DFT results

compound  space group  case  method  remark  result  observed
Cs<sub>2</sub>LaBiS<sub>4</sub> (cesium lanthanum bismuth sulfide)  P2/m  -  r2SCAN+D4  -  volume per atom 31.5 Å³/atom  -
HgZnSeS  Cc  -  r2SCAN50  -  enthalpy of mixing ΔH<sub>mix</sub> from the I-42d end members HgZnS<sub>2</sub> and HgZnSe<sub>2</sub> 3.930 meV atom⁻¹  -
Hf<sub>2</sub>Ge (hafnium germanide)  I4/mcm  -3% biaxial strain in the (001) plane, other dimensions held  PET-OMat-S (machine-learned potential)  -  min. optical phonon freq. at Γ (imag. as negative) 95.11 cm^-1  -
RbTl2NbSe4  I-42m  at 2 GPa  hybrid DFT (HSE06)  without LO-TO splitting  top zone-centre optical mode 323 cm^-1  -
MgPt2Cd  I4/mmm  -  DFT (PBEsol)  -  formation energy from the elements -0.59 eV/atom  -
CaAuSb (calcium gold antimonide)  Amm2  -  hybrid DFT (HSE06)  -  theoretical band gap 0.00 eV  -
HfTiO4  I41md  -  LMBJ  -  theoretical band gap 3.58 eV  HfTiO4 (orthorhombic, Pbcn): optical gap = 3.42 eV (film, as deposited, indirect allowed transition, XPS Hf:Ti 0.48:0.52, optical absorption)
Nb2WB6  R-3m  on the lattice of Mo2WB6  PBEsol+DMFT  -  largest long-lived d-shell local moment in the paramagnetic state 0.079 μB; maximum equal-time d-shell moment 1.675 μB; m*/m<sub>band</sub> 1.037  -